Q: What does DFT (PBEsol) give for randomly placed Si atoms on Pt sites in PtSi in Pnma (12.0 per 100 lattice sites, or 24% of the Pt sites) (remark: the perfect host distorts too; the lattice partly rebuilt itself on relaxing; a cell changed shape, which a film might not allow; not fully relaxed)?
A: The minimum interatomic distance r_min for Pt-Pt pairs is 2.69 Å, the minimum interatomic distance r_min for Pt-Si pairs is 2.32 Å and the minimum interatomic distance r_min for Si-Si pairs is 2.29 Å.

Task: estimate the DFT (PBEsol) result for random vacancies on the Al sublattice of Al3Pt2 in P-3m1 (c = 6.0/100 per lattice site, or 10% relative to Al sites only).
Answer: minimum interatomic distance r_min for Pt-Pt pairs 2.79 Å, minimum interatomic distance r_min for Pt-Al pairs 2.44 Å and minimum interatomic distance r_min for Al-Al pairs 2.79 Å